rev-vdW-DF2 gives the band of the bend of OH bonded to Si (the highest in wavenumber of 3 such; one mode per cell) at the reacting site before the step O-H* + Hf(NEtMe)4 → O-Hf(NEtMe)3* + HNEtMe on amorphous SiO2 with 4.1 OH per nm² (1.5 nm² cell) (remark: not checked against measurements; one small patch, and a learned potential made the glass) an infrared band strength per cell for out-of-plane polarisation of 22 km/mol.